First-principles data

With PBEsol, we obtain for a film, in (111) orientation, of ScMg$_3$ (roughly 8 angstroms thick) a lattice constant a of 6.336 Å, a mean distance to the nearest neighbour of 3.134 Å and a height between the outermost atoms of 5.146 Å. Calculations on As substituting for Se (next to 3 Nb) in NbMoSe4 in P-6m2 (6.25% As) with PBE+D3(BJ) yield a lattice constant a of 3.363 Å, a lattice constant c of 12.14 Å, a mean distance from the doped site to its 3 nearest neighbours of 2.580 Å and a change in volume per atom of -1.129 %. Calculations on a film, in (0001) orientation, of In$_3$Ni$_2$ (roughly 11 angstroms thick) with PBEsol yield a lattice constant a of 4.352 Å, a mean distance to the nearest neighbour of 2.619 Å and a height between the outermost atoms of 8.945 Å. With PBE, we obtain for Al at the Hg position (site 3 of 3) in ordered HgSe$_{0.4}$Te$_{0.6}$ in Imm2 (dopant: Al, 10%) a lattice constant a of 4.608 Å, a lattice constant b of 22.83 Å, a lattice constant c of 6.455 Å, a mean distance from the doped site to its 4 nearest neighbours of 2.579 Å and a change in volume per atom of -0.764 %. As measured, BaTe (Fm-3m) has a = 7 Å (cF8) and a density of 5.13 g/cm³ (298 K). Calculations on rock-salt BaTe in Fm$\bar{3}$m with PBE yield a lattice constant a of 7.089 Å, a density of 4.940 g/cm³, a mean distance to the nearest neighbour of 3.544 Å and a shortest distance between two atoms of 3.544 Å. Calculations on Co2Si-type Ni$_2$Ge with PBE yield a lattice constant a of 5.148 Å, a lattice constant b of 3.833 Å, a lattice constant c of 7.283 Å, a density of 8.782 g/cm³, a mean distance to the nearest neighbour of 2.391 Å and a shortest distance between two atoms of 2.375 Å. With PBE, we obtain for Sr at the Sc position in AlInSc$_2$N$_4$ in C2/m (sublattice concentration 1/8) a lattice constant a of 10.45 Å, a lattice constant b of 3.225 Å, a lattice constant c of 5.581 Å, a mean distance from the doped site to its 6 nearest neighbours of 2.446 Å and a change in volume per atom of 3.432 %. With PBE, we obtain for ordered Ga$_{0.5}$Al$_{0.5}$Bi in P$\bar{4}$m2 a lattice constant a of 4.566 Å and a lattice constant c of 6.421 Å. Calculations on In$_2$SiS in R3m with LDA yield a lattice constant a of 4.255 Å and a lattice constant c of 20.08 Å. With PBE, we obtain for Co at the Mn position in MnB$_2$ in P6/mmm (sublattice concentration 1/8) (remark: not the ground state) a lattice constant a of 2.989 Å, a lattice constant c of 2.910 Å, a mean distance from the doped site to its 12 nearest neighbours of 2.250 Å and a change in volume per atom of -0.471 %. Experiment gives TaC (Fm-3m) a density of 14.4 g/cm³ (X-ray). Calculations on WC-type TaC with PBEsol yield a lattice constant a of 3.022 Å, a lattice constant c of 2.860 Å, a density of 14.17 g/cm³, a mean distance to the nearest neighbour of 2.256 Å and a mean distance from C to its 6 nearest neighbours of 2.256 Å. Calculations on In2GaAs3 in Cm with PBEsol yield a lattice constant a of 7.291 Å, a lattice constant b of 12.62 Å, a lattice constant c of 4.196 Å, a density of 5.515 g/cm³, a mean distance to the nearest neighbour of 2.521 Å and a mean distance from Ga to its 4 nearest neighbours of 2.483 Å. Calculations on Sn$_2$Ti$_2$S$_7$Te in Pm with PBE+D3(BJ) yield a lattice constant a of 6.183 Å, a lattice constant b of 3.553 Å and a lattice constant c of 11.87 Å. With PBE, we obtain for Cd substituting for Na in NaLi7O4 in P-43m (1 in 4) a lattice constant a of 4.829 Å, a mean distance from the doped site to its 10 nearest neighbours of 2.428 Å and a change in volume per atom of 2.990 %. With PBEsol, we obtain for Co$_3$Rh in P$\bar{6}$m2 a lattice constant a of 2.553 Å and a lattice constant c of 8.072 Å. With PBE, we obtain for a film, in (100) orientation, of CuAu$_2$Pt$_3$ (approximately 9 Å thick, indexed in the unit cell of the ordered structure) a lattice constant a of 2.816 Å, a lattice constant b of 7.788 Å, a mean distance to the nearest neighbour of 2.699 Å and a height between the outermost atoms of 7.274 Å.